Formula; System; Theory; Remark; A_iso(¹¹¹Cd) [MHz]; ¹¹¹Cd dipolar hyperfine constant A_dip (A∥ = A_iso + 2A_dip) [MHz]
zinc-blende indium(III) phosphide; C_{P}-Cd_{In} pair, charge -1, spin 1/2, about C3v symmetry, nucleus: Cd with 3 P at 2.56 Å and 1 C at 2.67 Å, part of the defect, 2.67 Å from the atom with the most spin; DD-PBE0 on HSE06 geometries; the isotropic part lacks core polarization; 142; -34.5